At the r²SCAN level, magnesium dimolybdate (R-3) shows a shear modulus of 17 GPa and a tensile modulus of 37 GPa.

According to r²SCAN, K2CoO3 (C2/m) has a shear modulus of 20 GPa and a tensile modulus of 51 GPa.

According to r2SCAN+U, FeCrV2O8 (P1) has a shear modulus of 65 GPa and a tensile modulus of 169 GPa.

According to r2SCAN+rVV10, Cu2FeGaTe4 (I-42m) has a shear modulus of 21 GPa and a tensile modulus of 56 GPa.

According to r²SCAN, Cr5Si3 (I4/mcm) has a shear modulus of 124 GPa and a tensile modulus of 287 GPa.

At the r²SCAN level, Nb8V3N12 (R-3m) shows a shear modulus of 177 GPa and a tensile modulus of 440 GPa.

At the DFT-LDA level, Ni3PdPtCu3 (P4mm) shows a shear modulus of 83 GPa and a tensile modulus of 221 GPa.

At the r²SCAN level, HfWC2 (P63/mmc) shows a shear modulus of 224.4 GPa and a tensile modulus of 546 GPa.

At the r2SCAN+U+rVV10 level, Ni2Fe10O15(SeO3)2 (P321) shows a shear modulus of 49 GPa and a tensile modulus of 124 GPa.

At the r²SCAN level, Ti4MnN2 (Cmcm) shows a shear modulus of 131 GPa and a tensile modulus of 314 GPa.

According to r²SCAN, LuYVMnC3 (Cm) has a shear modulus of 100 GPa and a tensile modulus of 239 GPa.

According to r²SCAN, Sc3Fe2Si3 (Cmcm) has a shear modulus of 85 GPa and a tensile modulus of 203 GPa.

Experiment gives Bi2Se3 (R-3m) a Young's modulus of 58.6 GPa (film, polycrystalline, (00l)-textured, nanoindentation). At the r2SCAN+rVV10 level, bismuth(III) selenide (Fd-3m) shows a shear modulus of 3 GPa and a tensile modulus of 7 GPa.

According to r²SCAN, Mn6ZnGeN2 (Pmmn) has a shear modulus of 65 GPa and a tensile modulus of 158 GPa.

At the r²SCAN level, Mg8NiIn2 (Immm) shows a shear modulus of 26 GPa and a tensile modulus of 65 GPa.

At the r²SCAN level, Pd6Sn2Ge (P-62m) shows a shear modulus of 43 GPa and a tensile modulus of 117 GPa.

According to r²SCAN, Ti9Sn2Si2C6 (P-3m1) has a shear modulus of 121 GPa and a tensile modulus of 291 GPa.

According to r²SCAN, LaNiSb (F-43m) has a shear modulus of 37 GPa and a tensile modulus of 96 GPa.

According to r2SCAN+U, Na2NiO2 (I4/mmm) has a shear modulus of 29 GPa and a tensile modulus of 73 GPa.

According to r²SCAN, lithium nitrate (P4332) has a shear modulus of 3 GPa and a tensile modulus of 7 GPa.

According to r²SCAN, TiNb2C3 (P-3m1) has a shear modulus of 211 GPa and a tensile modulus of 511 GPa.

At the r²SCAN level, dicalcium stannide (P-62m) shows a shear modulus of 25 GPa and a tensile modulus of 60 GPa.

According to r²SCAN, GdIBr (R3m) has a shear modulus of 9 GPa and a tensile modulus of 22 GPa.

According to GGA-PBEsol, Ti4MnNi3Pb2Sb2 (Cmm2) has a shear modulus of 64 GPa and a tensile modulus of 166 GPa.

At the r²SCAN level, Y2Mn4C5 (C2/m) shows a shear modulus of 90 GPa and a tensile modulus of 223 GPa.

At the r²SCAN level, Ta4V5B8 (I4/m) shows a shear modulus of 205 GPa and a tensile modulus of 493 GPa.

According to r2SCAN+rVV10, tribarium diantimonide (I-42d) has a shear modulus of 16 GPa and a tensile modulus of 40 GPa.

According to r²SCAN, Ta5AuC4 (P63/mmc) has a shear modulus of 126.1 GPa and a tensile modulus of 329 GPa.

According to r²SCAN, Ru3Ir (R-3m) has a shear modulus of 207 GPa and a tensile modulus of 518 GPa.

At the r2SCAN+U level, CrMoO5 (P-1) shows a shear modulus of 24 GPa and a tensile modulus of 59 GPa.

At the r2SCAN+rVV10 level, Na2TeO4 (Pbcn) shows a shear modulus of 36 GPa and a tensile modulus of 93 GPa.

At the r²SCAN level, SrLa5Ni2N6 (P4mm) shows a shear modulus of 53 GPa and a tensile modulus of 137 GPa.